Computed values

## rhombohedral Zr2SrBaO6 in R3
DFT (PBEsol) results
static permittivity: 15.0

## trigonal PbAgCsF6 in P312
r2SCAN+SOC results
volume: 22.5 Å³/atom

## monoclinic Ge4SSe2Te in P2/m
DFT (PBEsol) results
energy of formation: -0.18 eV/atom

## Cs2Rb3H5 in C2/m
optB88-vdW results
remark: doubtful
mean electron mass: 0.53 m_e